Calculated properties

the Bethe-Salpeter equation for an X-ray absorption spectrum (on r2SCAN's bands) run on Ba2OTe (P4/nmm, #129) finished: O K-edge XANES first-peak cross section (BSE) = 1.58 Mb